Simulation summary

| formula | space group | system | functional | wavenumber below which modes carry 50% of the heat in a polycrystal with 100 nm grains [cm^-1] | wavenumber below which modes carry 90% of the heat in a polycrystal with 100 nm grains [cm^-1] |
|---|---|---|---|---|---|
| LaSbO₄ | P2₁/c | temp. 600 K | r2SCAN meta-GGA | 62 | 373 |